## hexagonal AmCl3 (americium(III) chloride) (space group P6_3/m, #176), (0001) slab, film 8.2 angstroms in thickness
GGA-PBEsol results
remark: doubtful
work function φ: 6.07 eV

## ZrSnS2Se2, tin-site aluminum (AlSn) in a sheet, with 16.7% aluminum and -0.5% equibiaxial strain in the sheet plane
DFT-LDA results
density of states within about 0.4 eV of the Fermi energy: 0.225 states/eV per atom